DFT results

We ran r2SCANh on NaNpCO5 [Pmn21, #31] and found that its calculated HOMO-LUMO energy gap ΔE_HL is 3.249 eV and its highest spin magnetic moment among all atomic sites is 2.156 μB. When a sheet of Hf3S3Se2Te is calculated with PBEsol, the calculated HOMO-LUMO energy gap ΔE_HL is 0.000 eV. When a Si_i^{0} center in ordered Ge0.625Si0.375 [Amm2, #38] (calculated in a cell of 48 atoms) is calculated with vdW-DF3-opt2, the calculated HOMO-LUMO energy gap ΔE_HL is 0.137 eV. When a neutral Pb interstitial in Pb4S2SeTe [C2] (32-atom cell) is calculated with TM, the calculated HOMO-LUMO energy gap ΔE_HL is 0.045 eV.